First-principles data

Formula; Space group; Functional; Remark; E_mix (ref. Ca4NiS6 and Sr4NiS6, both R-3c) [meV per atom]
Sr3Ca5Ni2S12; R32; B1WC; doubtful: it includes the strain energy of another functional's geometry; -5.014